ordered Na0.5K0.5H (R3m) was studied in DFT-PBEsol (remark: doubtful), where its electron effective mass m* equals 0.48 m_e.

NaCaBi (F-43m) was studied in DFT-PBEsol, where its electron effective mass m* equals 0.12 m_e.

Within DFT-r2SCAN, KRhSe2 (P-3m1) is found to have an electron effective mass m* of 0.37 m_e.

Mg2AlNbO6 (Fm-3m) was studied in AM05, where its electron effective mass m* equals 0.32 m_e.

ZnAlPS (R3m) was studied in PBEsol+U (remark: doubtful), where its electron effective mass m* equals 0.21 m_e.

AgTlS (P-6m2) was studied in mBJ, where its electron effective mass m* equals 0.26 m_e.

CsGeTlCl6 (P312) was studied in r2SCAN+SOC, where its electron effective mass m* equals 1.70 m_e.

Within DFT-r2SCAN, ordered Cs0.5Rb0.5InI3 (Cm) (remark: doubtful) is found to have an electron effective mass m* of 1.41 m_e.

Within DFT-PBEsol, Ag2GaBSe2S2 (C2) is found to have an electron effective mass m* of 0.14 m_e.

CdCoS2 (P-4m2) was studied in LAK (remark: not the ground state), where its electron effective mass m* equals 1.05 m_e.

LaScGe2O7 (C2) was studied in optB88-vdW, where its electron effective mass m* equals 0.50 m_e.

Ag2Bi2O2SSe (P4mm) was studied in DFT-r2SCAN, where its electron effective mass m* equals 0.24 m_e.

Sr3STe2 (P-3m1) was studied in DFT-r2SCAN, where its electron effective mass m* equals 0.38 m_e.

Within DFT-r2SCAN, CsAuCdSe2 (Cmme) is found to have an electron effective mass m* of 0.34 m_e.

Within DFT-PBEsol, NaLuBi2O6 (R3) is found to have an electron effective mass m* of 0.54 m_e.

KPbIrH6 (P3m1) was studied in rMGGAC, where its electron effective mass m* equals 0.74 m_e.

Within DFT (LDA), Sr3La4O9 (R32) is found to have an electron effective mass m* of 0.49 m_e.

ordered GaP0.25As0.5Sb0.25 (P-4m2) was studied in WC (remark: doubtful: the gap is so narrow that the bands may be inverted), where its electron effective mass m* equals 0.02 m_e.

La2OS2 (Ibam) was studied in r2SCAN+D3(BJ)-ATM, where its electron effective mass m* equals 0.46 m_e.

Li2TlSbBr6 (R-3) was studied in DFT-PBEsol (remark: doubtful), where its electron effective mass m* equals 0.58 m_e.

Within r2SCAN+rVV10, FeAuF6 (R-3) is found to have an electron effective mass m* of 2.43 m_e.

NaICl2 (P63/mmc) was studied in r2SCAN+D3(BJ), where its electron effective mass m* equals 0.58 m_e.

Within DFT-PBEsol, SrAg2Se2 (I4/mmm) is found to have an electron effective mass m* of 0.08 m_e.

BaCaCdSe3 (Cmcm) was studied in DFT (LDA), where its electron effective mass m* equals 0.19 m_e.